| Crystal | Space group | System | Method | Remark | Result | observed |
|---|---|---|---|---|---|---|
| In2TeSe | R3m | sheet, 1 layer | PBE+D3(BJ) | - | mean distance to the nearest neighbour 2.755 Å; height between the outermost atoms 5.491 Å; lattice constant a 4.174 Å | - |
| LaPd2Si2 | I4/mmm, tetragonal | Al-on-Si substitution, +1.5% equibiaxial strain parallel to (001), Al doping level 25% | DFT-PBE | - | lattice constant a 4.369 Å; lattice constant c 9.965 Å; mean distance from the doped site to its 5 nearest neighbours 2.552 Å; change in volume per atom 1.262 % | - |
| WMoS3Se | Cm, monoclinic | freestanding sheet, 2 layers thick | PBE+D3(BJ) | - | cleavage energy 0.58 J/m2 | - |
| Hf3ZrMo2N6 | R3 | - | SevenNet-0 (machine-learned potential) | - | elastic constant C44 73.44 GPa; Poisson's ratio (Hill average) 0.329; longitudinal speed of sound in a polycrystal 5.807 km/s; transverse speed of sound in a polycrystal 2.934 km/s; elastic Debye temperature 436.8 K | - |
| Li2CoNiO4 | Imma | Si substituting for Co, 1 in 4 | DFT-PBEsol | - | density of states within about 0.4 eV of the Fermi level 0.248 states/eV per atom; spin polarisation near the Fermi level 76.81 %; net spin moment of the cell 5.002 μB; largest spin moment on one atom 0.977 μB | - |
| HfTi7Si8 | Pm, monoclinic | neutral Si vacancy (site 1 of 8), supercell size: 32 atoms, reference: pure elements | DFT (r2SCAN) | - | formation energy 2.76 eV | - |
| (010) WGeSi surface | Cmmm, orthorhombic | slab thickness = 12.0 Å | MACE-MPA-0 (machine-learned potential) | - | surface energy 1.68 J/m2 | - |
| Hf2ZrMoPb2 | C2/m, monoclinic | neutral antisite Pb on the Hf sublattice, supercell size: 36 atoms, reference: pure elements | DFT-PBEsol | - | formation energy 1.82 eV | - |
| Cs4Te5Se | Cm, monoclinic | - | PW91 | - | calculated band gap 0.43 eV | - |
| (110) Ru2Cu3Al5 surface | C2/m, monoclinic | slab thickness = 15.9 Å | DFT (r2SCAN) | - | density of states within about 0.2 eV of the Fermi level 0.378 states/eV per atom | - |
| elemental cadmium | - | film with its surfaces parallel to the (001) planes, thickness ≈ 11 Å | SCAN | - | density of states within about 0.2 eV of the Fermi level 0.422 states/eV per atom | - |
| BiSbTe3 | - | freestanding sheet | DFT (r2SCAN) | - | electron affinity 4.14 eV | - |
| Ta3Nb3CN5 | P4mm, tetragonal | Se-on-N substitution (site 4 of 5), 20% Se doping | DFT-PBEsol | - | lattice constant a 3.076 Å; lattice constant c 15.23 Å; mean distance from the doped site to its 6 nearest neighbours 2.705 Å; change in volume per atom 13.36 % | - |
| B2 CoFe | - | - | revPBE | - | magnetic moment 2.29 μB/atom | saturation moment per atom 2.42 μB (ordered alloy) |
| ZnGeN2 | P3m1 | (11-20) surface, 7.9 Å film | DFT-PBE | - | electron affinity 5.01 eV | - |
| (111) cuprite red copper oxide surface | - | slab thickness = 9.8 Å | DFT-PBE | - | electron affinity 4.26 eV | Cu2O (Pn-3m): electron affinity 3.1 eV (approximate value) |
| (110) TiTaSi4 surface | F222, orthorhombic | slab thickness = 8.3 Å | DFT-PBEsol | - | density of states within about 0.2 eV of the Fermi level 0.546 states/eV per atom | - |
| NbWTi2O8 | Pm, monoclinic | F-on-O substitution (site 7 of 8), 12.5% F doping | DFT-PBEsol | - | lattice constant a 4.830 Å; lattice constant b 2.869 Å; lattice constant c 9.637 Å; mean distance from the doped site to its 3 nearest neighbours 2.148 Å; change in volume per atom 2.164 % | - |
| Ti5TaAl2C4 | P3m1 | Zn substituting for Al (next to 6 Al, 3 Ta and 3 Ti), 12.5% Zn | DFT-PBEsol | - | lattice constant a 3.066 Å; lattice constant c 18.47 Å; mean distance from the doped site to its 12 nearest neighbours 2.962 Å; change in volume per atom -0.027 % | - |
| (10-10) ZrTi2N3 surface | P-3m1, trigonal | slab thickness = 8.0 Å | DFT-PBEsol | - | work function 4.06 eV | - |
| (100) Al5P2As3 surface | Imm2, orthorhombic | slab thickness = 5.9 Å | DFT-PBEsol | - | electron affinity 5.20 eV | - |
| RuNiSi2 | P21 | - | PET-OMat-S (machine-learned potential) | without LO-TO splitting | highest zone-center phonon 431 cm-1 | - |
| (010) GeSi2N4 surface | P21/m, monoclinic | slab thickness = 4.4 Å | DFT-PBEsol | - | mean distance to the nearest neighbour 1.709 Å; distance between the film's outermost nuclei 3.685 Å; shortest distance between two atoms 1.621 Å | - |
| TaVO5 | P21/m, monoclinic | freestanding sheet, 1-layer-thick film | PBE+D3(BJ) | - | electron affinity 6.72 eV | - |
| Pb3HfZrTiO9 | P3m1, trigonal | - | WC | doubtful | electron effective mass 1.34 m_e | - |
| (001) sodium orthothiostannate surface | P-421c, tetragonal | slab thickness = 10.5 Å | DFT-PBE | - | surface energy 0.35 J/m2 | - |
| Sn2PbSi | P21/m | (010) surface, 4.4 Å film | DFT-PBEsol | - | density of states within about 0.2 eV of the Fermi level 0.465 states/eV per atom | - |
| GeSiN2O | P21, monoclinic | neutral Li interstitial defect, supercell size: 30 atoms, reference: pure elements | DFT (LDA) | doubtful: it includes the strain energy of another functional's geometry | formation energy -0.08 eV | - |
| (110) La2Co3 surface | Cmce, orthorhombic | slab thickness = 4.3 Å | DFT-PBEsol | - | mean distance to the nearest neighbour 2.551 Å; distance between the film's outermost nuclei 3.236 Å; shortest distance between two atoms 2.354 Å | - |
| Mg2Cd2SeTe3 | Amm2, orthorhombic | Bi-on-Se substitution, sublattice concentration 1/4 | DFT-PBE | - | lattice constant a 4.612 Å; lattice constant b 9.065 Å; lattice constant c 13.03 Å; mean distance from the doped site to its 4 nearest neighbours 2.914 Å; change in volume per atom 1.740 % | - |
| (100) FeB-type hafnium monosilicide surface | Pnma, orthorhombic | slab thickness = 13.6 Å | DFT-PBE | - | density of states within about 0.2 eV of the Fermi level 0.442 states/eV per atom | - |
| (001) PtSn4-type IrSn4 surface | - | slab thickness = 6.3 Å | PET-OMat-S (machine-learned potential) | - | surface energy 0.76 J/m2 | - |